{"compound": "unpassivated Cu(111) surface", "system": "reaction ZnEt* → Zn* + Et* (further dissociation; following ZnEt2 → ZnEt* + Et*; the grafted Zn is bonded to three Cu of the surface), in-plane supercell area 0.88 nm²", "method": "r2SCAN+rVV10", "remark": "other bonds change too", "q_Bader of the reacting Cu atom at the TS [e]": 0.15, "q_Bader of the reacting Zn atom at the TS [e]": 0.31, "q_Bader of the reacting C atom at the TS [e]": -0.25}